According to PBEsol+D3(BJ)-ATM, ordered Al0.75In0.25O in Amm2, #38 has a hole mass (harmonic mean over directions) of 0.965 m_e and a highest zone-centre vibration of the computed cell of 710.0 cm⁻¹.

At the GGA-PBEsol level, Cd3HgBe2Te6 in P3m1, #156 shows a hole mass (harmonic mean over directions) of 0.168 m_e, a shear modulus (Hill average) of 17.29 GPa, a Young's modulus (Hill average) of 45.99 GPa, an elastic constant C11 of 65.86 GPa and an elastic constant C12 of 30.65 GPa.

At the TASK level, scandium vanadate in P2/c, #13 shows a hole mass (harmonic mean over directions) of 1.494 m_e.

At the r²SCAN level, YAgTeSe in Cmm2, #35 shows a hole mass (harmonic mean over directions) of 0.485 m_e, a highest zone-centre vibration of the computed cell of 183.4 cm⁻¹ and an energy of mixing from YAgSe2 and YAgTe2 in the P-421m structure of 10.69 meV/atom.

At the r²SCAN level, GaAl4As4Sb in Imm2, #44 shows a hole mass (harmonic mean over directions) of 0.241 m_e, a shear modulus (Hill average) of 42.19 GPa, a Young's modulus (Hill average) of 105.5 GPa, a Poisson's ratio (Hill average) of 0.250 and a Vickers hardness (empirical estimate) of 6.371 GPa.

At the GGA-PBEsol level, GaB4P4Sb in I-4, #82 shows a hole mass (harmonic mean over directions) of 0.358 m_e, a shear modulus (Hill average) of 111.5 GPa, a Young's modulus (Hill average) of 262.1 GPa, an elastic constant C11 of 264.0 GPa, an elastic constant C12 of 58.29 GPa and an elastic constant C13 of 78.67 GPa.

At the v2-sregTM level, CsRb2TaTe4 in I-42m, #121 shows a hole mass (harmonic mean over directions) of 0.899 m_e.

According to SCAN+rVV10, MgZnSe2 in I-42d has a hole mass (harmonic mean over directions) of 0.410 m_e.

At the GGA-PBEsol level, FrLuO2 in P63/mmc, #194 shows a hole mass (harmonic mean over directions) of 0.783 m_e, a shear modulus (Hill average) of 46.47 GPa, a Young's modulus (Hill average) of 119.3 GPa, an elastic constant C11 of 204.3 GPa and an elastic constant C12 of 59.25 GPa.

At the GLLB-SC level, BeZnS2 in P-4m2, #115 shows a hole mass (harmonic mean over directions) of 0.482 m_e.

At the DFT-LDA level, Cd4ZnSTe4 in R3m (remark: doubtful: the gap is so narrow that the bands may be inverted) shows a hole mass (harmonic mean over directions) of 0.125 m_e.

According to r²SCAN, In3Ga3SSe5 in Cm, #8 has a hole mass (harmonic mean over directions) of 0.318 m_e.

At the GGA-PBEsol level, LuInSi2O7 in C2, #5 shows a hole mass (harmonic mean over directions) of 2.727 m_e, a shear modulus (Hill average) of 62.88 GPa, a Young's modulus (Hill average) of 166.1 GPa, a highest zone-centre vibration of the computed cell of 1092 cm⁻¹, an energy of mixing from In2Si2O7 and Lu2Si2O7 in the C2/m structure of 5.441 meV/atom and a Poisson's ratio (Hill average) of 0.321.

At the GGA-PBEsol level, Na2ZnSnS4 in I-42m, #121 shows a hole mass (harmonic mean over directions) of 1.555 m_e, a shear modulus (Hill average) of 7.89 GPa, a Young's modulus (Hill average) of 22.21 GPa, an elastic constant C11 of 46.10 GPa, an elastic constant C12 of 41.69 GPa and an elastic constant C13 of 29.48 GPa.

At the GGA-PBEsol level, Cs2SnBr3ClI2 in Fmm2, #42 (remark: doubtful) shows a hole mass (harmonic mean over directions) of 0.877 m_e.

At the HLE16 level, BaCa2S3 in Immm shows a hole mass (harmonic mean over directions) of 1.105 m_e.